Computed values

Formula  Space group  Theory  Heat of formation [eV/atom]
LaYAl2O6  Pmn21, #31  r²SCAN  -3.60
TlAuS2  P4bm, #100  r²SCAN  -0.25
Ni3OsAs4Se4  P1, #1  OFR2  -0.32
Mg11InSe8S4  P1  HSEsol  -1.35